Simulation summary

formula; space group; case; method; remark; result
tetragonal InGa2Al2As5; I-4m2, tetragonal; -; PBEsol; -; "orientationally averaged effective hole mass (harmonic average) 0.117 mₑ; shear modulus (VRH average) 37.38 GPa; polycrystalline Young's modulus (Hill) 94.66 GPa; elastic stiffness c11 124.8 GPa; elastic stiffness c12 26.96 GPa"
cubic Hg3Te2I2; I2_13, cubic; -; rSCAN; -; orientationally averaged effective hole mass (harmonic average) 0.983 mₑ
K2AgPO4; I-42m; -; v2-sregTM; -; orientationally averaged effective hole mass (harmonic average) 1.768 mₑ
Na3AgBr3I; Pm-3m; -; PBEsol; doubtful; orientationally averaged effective hole mass (harmonic average) 0.604 mₑ
rhombohedral BaSrCl4; R-3m, rhombohedral; -; LDA; -; orientationally averaged effective hole mass (harmonic average) 1.205 mₑ
cubic ZrIrP; F-43m, cubic; -; LDA; doubtful; orientationally averaged effective hole mass (harmonic average) 0.650 mₑ
InAl2GaSb4; I-4; -; mBEEF; -; "orientationally averaged effective hole mass (harmonic average) 0.131 mₑ; mixing enthalpy with respect to I-42m InAl3Sb4 and I-42m InGa3Sb4 2.675 meV per atom"
trigonal MgHgZn2S4; P3m1, trigonal; -; LDA; -; orientationally averaged effective hole mass (harmonic average) 0.366 mₑ
RbBiSTe; R3m; -; PBEsol; doubtful; orientationally averaged effective hole mass (harmonic average) 0.840 mₑ
MgPb4Se5; Immm; -; PBEsol; doubtful; orientationally averaged effective hole mass (harmonic average) 0.264 mₑ
CaLaNS; R3m; -; r2SCAN; doubtful; orientationally averaged effective hole mass (harmonic average) 2.323 mₑ
CsBrF2; P63/mmc; -; r2SCAN; doubtful; orientationally averaged effective hole mass (harmonic average) 3.587 mₑ
tetragonal YGe2TaO8; I-4m2, tetragonal; -; GAM; -; orientationally averaged effective hole mass (harmonic average) 2.765 mₑ
rhombohedral Ga5AlP2As4; R3, rhombohedral; -; LDA; -; orientationally averaged effective hole mass (harmonic average) 0.179 mₑ
tetragonal BeCd2HgTe4; I-42m, tetragonal; -; r2SCAN; -; "orientationally averaged effective hole mass (harmonic average) 0.217 mₑ; ω_max(Γ) of the simulation cell 413.9 cm⁻¹; mixing enthalpy with respect to I-42m BeCd3Te4 and I-42m BeHg3Te4 0.560 meV per atom"
orthorhombic HfSnS2Se2; Imm2, orthorhombic; -; MS0; -; orientationally averaged effective hole mass (harmonic average) 0.320 mₑ
monoclinic Cs2Li3I5; C2/m, monoclinic; -; r2SCAN; -; "orientationally averaged effective hole mass (harmonic average) 1.028 mₑ; shear modulus (VRH average) 6.33 GPa; polycrystalline Young's modulus (Hill) 16.16 GPa; Voigt-Reuss-Hill Poisson ratio ν_VRH 0.278; longitudinal acoustic velocity (polycrystalline average) 2.304 km s⁻¹"
Al3BN2P2; P-4m2; -; HSE06; doubtful; orientationally averaged effective hole mass (harmonic average) 0.427 mₑ
orthorhombic HgCdZn2Se4; Pmm2, orthorhombic; -; PBEsol; doubtful: the gap is so narrow that the bands may be inverted; orientationally averaged effective hole mass (harmonic average) 0.085 mₑ
InAl3N4; Pm; -; LDA; -; orientationally averaged effective hole mass (harmonic average) 0.731 mₑ
tetragonal Mg4ZnS4Te; I-4, tetragonal; -; LDA; -; "orientationally averaged effective hole mass (harmonic average) 0.573 mₑ; mixing enthalpy with respect to I-4 Zn5S4Te and I-4 Mg5S4Te 22.11 meV per atom"
cubic LiHfIrGe; F-43m, cubic; -; r2SCAN; -; orientationally averaged effective hole mass (harmonic average) 0.615 mₑ
tetragonal AuAlS2; P4_2/m, tetragonal; -; PBEsol+D3(BJ); -; orientationally averaged effective hole mass (harmonic average) 0.597 mₑ
rhombohedral TeSeO6; R-3, rhombohedral; 1:1 superlattice; r²SCAN+rVV10; -; orientationally averaged effective hole mass (harmonic average) 2.107 mₑ